Q: What does r2SCAN give for a Zn atom (bonded to 4 O; 3.06 Å from the defect) at interstitial H (charge -1; as H on metal; nearest metals Zn at 1.6 Å, Zn at 1.7 Å, In at 2.7 Å, Zn at 2.7 Å and In at 2.8 Å) in amorphous In-Zn oxide (In:Zn = 1:3) (remark: such values missed their lab check; a learned potential made the glass; usually not the lowest form at this charge)?
A: The C_Q (e²qQ/h) of ⁶⁷Zn is 13.2 MHz and the electric-field-gradient (EFG) asymmetry η is 0.43.

Q: What does PBEsol ΔSCF on r²SCAN+rVV10 geometries give for a B atom (bonded to 3 F, and to N of the surface) of intact adsorbed BF3 on β-Si3N4(0001) surface with 6.0 NH2 and 6.0 NH groups per nm² (coverage 0.67 per nm²) (remark: not checked against measurements)?
A: The B 1s binding energy shift relative to B bonded to 3 F in gas-phase BF3 is -5.19 eV.

Task: estimate the harmonic transition-state theory on rev-vdW-DF2 result for the reaction Mo(PhEt)2* → Mo(cyclo[C(CHCH3)CHCHCHCHCH])(PhEt)* + H* on Mo(110) precovered with 9.1 NH per nm² (1.75 nm² cell, PhEt: ethylbenzene) (remark: this method missed its lab check on clean surfaces' barriers; the program warned about an electronic state; the layer rearranges into a higher form than its reference, and a lower one may exist; may be too fast, as any rise to the separated fragments isn't counted).
Answer: lg(k_fwd/s⁻¹) at 200 °C 9.6, lg(k_fwd/s⁻¹) at 300 °C 10.0 and lg(k_fwd/s⁻¹) at 400 °C 10.4

Task: estimate the a mean-field microkinetic model on optB88-vdW//rev-vdW-DF2 (worse than guessing on published processes) result for thermal atomic layer deposition of Ir on Ir(111) using IrCl3, O2 and NH3, pulsed in that order (doses: 10 Pa for 2 s then 100 Pa for 10 s then 100 Pa for 10 s, with 5 s purges) (remark: this model missed its lab check; no growth of Ir, with solid IrO2 favoured; that may be false, as this functional puts deposition too far uphill).
Answer: net areal density of Ir atoms added per cycle at 100 °C 0.00 atoms/nm²

Q: What does ωB97M-V//ωB97X-D3(BJ) give for gaseous MgH2 (name: magnesium dihydride)?
A: The ΔE for relaxation of the cation from the neutral geometry to a weakly bound fragment complex is -2.43 eV.

Q: What does PBEsol give for a substrate-free layer, 1.2 nm thick, parallel to the (110) plane of CoAl in No. 221 (6 atomic layers, with 8.9 Cl atoms/nm² adsorbed in an ordered layer on the top face, 300 K, current along [1-10]) (remark: not checked against measurements; the adsorbed atoms are so close that they probably repel and overlap)?
A: The ballistic electrical conductance per unit width with a rigid -0.2 eV shift of the Fermi level is 6.43 G₀/nm, the ballistic electrical conductance per unit width with a rigid -0.1 eV shift of the Fermi level is 5.38 G₀/nm, the ballistic electrical conductance per unit width with a rigid +0.1 eV shift of the Fermi level is 4.97 G₀/nm and the ballistic electrical conductance per unit width with a rigid +0.2 eV shift of the Fermi level is 5.27 G₀/nm.

Task: estimate the PBEsol + defect scattering theory result for Cl on Si's site in PdSi in Pnma (remark: not checked against measurements).
Answer: orientationally averaged specific residual resistivity (dilute limit) 38.6 μΩ cm per at.%

Task: estimate the ωB97M-V//PBE0-D3(BJ) result for the gas-phase reaction SiH3Cl + HF → SiH3F + HCl.
Answer: 298 K reaction enthalpy -36.3 kJ/mol, reaction Gibbs energy, ΔrG, at T = 298 K and p = 1 bar -37 kJ/mol, reaction Gibbs energy, ΔrG, at T = 500 K and p = 1 bar -37 kJ/mol and reaction Gibbs energy, ΔrG, at T = 700 K and p = 1 bar -36 kJ/mol

Q: What does HSE06 on r²SCAN geometries give for an O atom (bonded to 1 In, 1 Ga and 1 Zn at 1.83 to 2.06 Å) in a-InGaZnO (In:Ga:Zn = 1:3:2) (defect-free, quenched sample 3) (remark: such values missed their lab check; a learned potential made the glass)?
A: The ¹⁷O quadrupole coupling constant (C_Q) is 4.93 MHz.

Task: estimate the harmonic transition-state theory on optB88-vdW//rev-vdW-DF2 result for the reaction CH3C(CH)CHC(CH3)CH2O* → CH3C(C)CHC(CH3)CH2O* + H* on Ru(10-11) (remark: the same calculation in rev-vdW-DF2 missed its lab check on barriers).
Answer: lg(k_fwd/s⁻¹) at 200 °C 9.6, lg(k_fwd/s⁻¹) at 300 °C 10.2, lg(k_fwd/s⁻¹) at 400 °C 10.7 and log10 of the site-normalized backward rate constant in s⁻¹ at unit coverages, 300 °C 5.6

Task: estimate the B2GP-PLYP-D3(BJ)//ωB97X-D3(BJ) result for gaseous GeH2Br2 (name: dibromogermane) (remark: not checked against measurements).
Answer: IP_ad 10.06 eV, adiabatic EA 1.19 eV and anion VDE 2.90 eV

Task: estimate the ωB97M-V/C-PCM//B3LYP-D4 result for HF attack on a Si(GeH3)(OH)2-GeH3 cluster representing SiGe with Si–Ge bond rupture in aqueous medium (3 further explicit waters, etchant at 1 mol/L, associative path) (remark: this method missed its lab check; the change with temperature is unreliable; ωB97M-V's barriers for Ge and SiGe are far above those from measured etch rates).
Answer: log10 of the Eyring rate constant per bond (s⁻¹) at 80 °C and 1 M etchant 2.1

Q: What does HSE06 give for a missing Ga atom neighboring a Sc-on-Ga substitution (VGa–ScGa) in GaN (net spin 2 μB at charge -1 and 1 μB at charge -2) (remark: such energies were too low in their lab check)?
A: The vertical PL energy, conduction band electron captured by the defect at q = -1 is 0.82 eV, the vertical optical transition energy for electron ionization at q = -2 is 1.98 eV, the vertical PL energy, valence band hole captured by the defect at q = -2 is 1.24 eV and the vertical excitation energy from the VBM to the defect level, initial charge state -1 is 2.39 eV.

Task: estimate the HSE06 on r²SCAN geometries result for an O atom (neighbours Ga at 1.83 Å (which has 4 O), In at 2.18 Å (5 O), In at 2.19 Å (5 O); 2.42 Å from the defect) at interstitial H (charge 0; as H on metal; nearest metals In at 2.3 Å, Ga at 3.1 Å, In at 3.1 Å, Zn at 3.2 Å and In at 3.2 Å) in low-density a-InGaZnO4 (ρ = 5.24 g/cm³) (remark: a learned potential made the glass; this form is never the stable one in HSE06).
Answer: A_iso(¹⁷O) -24.6 MHz, smallest-magnitude ¹⁷O A-tensor principal component -8.8 MHz, ¹⁷O hyperfine tensor eigenvalue of second-largest magnitude -9.1 MHz and principal ¹⁷O hyperfine coupling constant of largest magnitude -56.0 MHz

Q: What does ωB97X-D3(BJ) give for gaseous WCl5(SMe2) (name: pentachloro(dimethyl sulfide)tungsten)?
A: The Hirshfeld charge on W is 0.44 e, the minimum Hirshfeld atomic charge q(Cl) is -0.19 e, the maximum Cl partial atomic charge (Hirshfeld) is -0.10 e, the Hirshfeld charge on the dimethyl sulfide ligand is 0.28 e, the Hirshfeld spin population on the W atom is 0.74 and the minimum Hirshfeld spin population on any Cl atom is -0.01.

Task: estimate the LDA result for Ruddlesden-Popper Ca2HfO4 ((001) film at -2% biaxial strain, space group Pbca) (remark: not checked against measurements).
Answer: energy of the strained cell relative to the stress-free cell 69.3 meV per formula unit and mean in-plane stress (positive for tension) -4.9 GPa

Task: estimate the RPBE//rev-vdW-DF2 result for CH3CHCH2 adsorbed on Ni(111) (remark: the same calculation in rev-vdW-DF2 missed its lab check).
Answer: ΔE_ads (negative for stable adsorption) -0.05 eV and formation energy w.r.t. CH4(g) + H2(g) 2.99 eV

Q: What does r²SCAN+rVV10 give for a freestanding (111)-oriented HfO2 thin film 5 cation layers thick, cut from the ferroelectric orthorhombic Pca2_1 phase (polar axis c, bare) (remark: not checked against measurements)?
A: The ⟨q_Bader⟩ of cations in cation layer 1 (numbered from the surface that P points to) is 2.63 e, the ⟨q_Bader⟩ of cations in cation layer 2 (numbered from the surface that P points to) is 2.66 e, the ⟨q_Bader⟩ of cations in cation layer 3 (numbered from the surface that P points to) is 2.66 e, the ⟨q_Bader⟩ of cations in cation layer 4 (numbered from the surface that P points to) is 2.67 e and the ⟨q_Bader⟩ of cations in cation layer 5 (numbered from the surface that P points to) is 2.64 e.

Q: What does B3LYP-D4/C-PCM give for Si(OSiH3)2(OH)-Cl + HF2⁻ (aqueous Si–Cl cleavage, cluster model of residual Cl in SiO2) (3 further explicit waters, etchant at 1 mol/L, direct path with no adduct) (remark: this method missed its lab check)?
A: The ΔG at 25 °C from the lower to the upper of the two points defining the ωB97M-V barrier is 48.5 kJ/mol.

Q: What does PBEsol give for W_5 cluster on the bare TiN(111) surface with Ti as the outermost layer (unreacted with the surface) (remark: the same calculation in r2SCAN+rVV10 missed its lab check; includes a change of the slab's own moment; the slab's magnetism may be an artefact)?
A: The energy of the heaped or upright form less the flat-lying form is 1.11 eV.

Task: estimate the transition-state theory on HSE06-D3(BJ)//r²SCAN+rVV10 result for acetic acid adsorbed on amorphous MoO3 with an OH density of 4.1 nm⁻², as a model of native Mo oxide (1.46 nm² cell) (remark: not checked against measurements; one patch of a glass that a learned potential made).
Answer: Arrhenius parameter Ea of molecular desorption at 250 °C 0.83 eV, base-10 logarithm of the rate constant for desorption of the intact molecule in s⁻¹ at 150 °C 7.6, base-10 logarithm of the rate constant for desorption of the intact molecule in s⁻¹ at 250 °C 9.6, base-10 logarithm of the rate constant for desorption of the intact molecule in s⁻¹ at 350 °C 10.8 and base-10 logarithm of the rate constant for desorption of the intact molecule in s⁻¹ at 450 °C 11.7

Task: estimate the r²SCAN+rVV10 result for wurtzite Al0.75Sc0.25N with Ca on 2.08% of the cation sites and Zr on 2.08% of the cation sites (stress-free, one quasi-random Al34Sc12ZrCaN48 cell, uniform polarization reversal through the layered hexagonal structure) (remark: this method missed its lab check; real films switch at far lower fields).
Answer: intrinsic coercive field from max. dE/dP along the path, forward switching 17.0 MV/cm and Ec,int from the path's maximum slope, backward direction 15.8 MV/cm

Task: estimate the PBE0-D3(BJ)//ωB97X-D3(BJ) result for the gas-phase dissociative ionization e⁻ + Mo(cod)(CO) → Mo(CO)⁺ + cod + 2 e⁻ (cod: 1,5-cyclooctadiene) (remark: not checked against measurements).
Answer: minimum energy thermochemically required for the reaction at 0 K 9.26 eV

Task: estimate the r²SCAN+rVV10 result for a free-standing (001) film of 6 cation layers cut from antipolar orthorhombic (Pbca) ZrO2 (indexed on a 10.1 × 5.3 × 5.1 Å cell, with 2 H2O taken up on each face per 53 Å² cell) (remark: not checked against measurements).
Answer: layer-averaged cation Bader charge (cation layer 1 from the surface, mean of top and bottom) 2.66 e, layer-averaged cation Bader charge (cation layer 2 from the surface, mean of top and bottom) 2.68 e and layer-averaged cation Bader charge (cation layer 3 from the surface, mean of top and bottom) 2.68 e

Task: estimate the HSE06 result for C on Al's site next to N on O's site in α-Al2O3 in R-3c (charge -1, spin 1/2, about C1 symmetry, nucleus: N with 1 C at 1.38 Å and 3 Al at 1.90 to 2.01 Å, part of the defect, 1.38 Å from the atom with the most spin) (remark: this charge is never the stable one).
Answer: net p-electron spin within the atom's projector augmented-wave sphere 0.049 electrons

Task: estimate the DD-PBE0 result for an O vacancy in amorphous Ga-Zn oxide (Ga:Zn = 1:5) (remark: a learned potential made the glass; not checked against measurements; in r2SCAN it would probably ionise first at most sites; a larger cell would probably lower r2SCAN's barrier at most sites).
Answer: σ over sites of the lowest single-hop barrier for vacancy migration, charge 0 0.62 eV

Task: estimate the r2SCAN result for a Zn atom (bonded to 4 O; 3.71 Å from the defect) at interstitial H (charge -1; as H on metal; nearest metals Ga at 1.6 Å, Zn at 2.1 Å, In at 2.7 Å, Zn at 3.2 Å and Ga at 3.3 Å) in a-InGaZnO (In:Ga:Zn = 1:3:6) (remark: not checked against measurements; a learned potential made the glass; usually not the lowest form at this charge; includes a lasting rearrangement of the glass; without the cell's charged background, about 0.2 eV higher per unit of positive charge; with the core hole its sign may differ).
Answer: initial-state contribution to the Zn 1s binding energy shift from the average over Zn atoms in the defect-free film -0.23 eV and initial-state zinc 1s core-electron binding energy minus that of the same atom without the defect -0.03 eV

Task: estimate the B2GP-PLYP-D3(BJ)//ωB97X-D3(BJ) result for the dissociative attachment process e + SiClBrI → Br⁻ + SiClI in the gas phase (remark: not checked against measurements).
Answer: minimum energy thermochemically required for the reaction at 0 K -0.98 eV

Q: What does ωB97M-V//r²SCAN+rVV10 give for the reaction Hf(Me2amd)* + F* + H(Me2amd)(g) → Hf(Me2amd)2* + HF(g) (Me2amd = N,N'-dimethylacetamidinate) at a top Hf atom (originally bonded to already come out onto the surface, 6.3 Å from its site, and has 6 F) on fluorinated monoclinic HfO2(-111), with 18.3 F per nm² (in a rebuilt form of the surface, 1.31 nm² cell) (remark: not checked against measurements; includes a rearrangement of the surface; the surface has many rebuilt forms, and lower ones may exist; the surface is metastable, as it has a lower form)?
A: The reaction energy of the ligand's uptake is -0.89 eV.

Q: What does r²SCAN+rVV10 give for the etch step *TiCl2 + *Cl → TiCl3(g) (the Ti is an adatom, and takes Cl from the terrace) on Cl-covered Ti(0001) (5.1 Cl atoms per nm² on the terrace) (1.19 nm² cell) (remark: r2SCAN+rVV10's magnetism here may be an artefact)?
A: The ΔZPE of the barrier is -0.02 eV.

Q: What does r²SCAN+rVV10 give for an S atom at an interstitial site inside a suspended 1T-ZrS2 monolayer (remark: the same atoms are lower as another defect; depends on the cell's size; not checked against measurements)?
A: The binding energy of the free neutral atom to the sheet (positive if bound) is -0.18 eV.

Task: estimate the PBE0-D3(BJ)//ωB97X-D3(BJ) result for H⁺ fragment ion production via e⁻ + InH3(CO) → InH2(CO) + H⁺ + 2e⁻ in the gas phase (remark: not checked against measurements).
Answer: minimum energy thermochemically required for the reaction at 0 K 16.57 eV